At the r²SCAN level, CsK11Ga12H12 (C2/m) (pair in the middle configuration) shows a shortest Cs–Cs distance of 4.467 angstrom.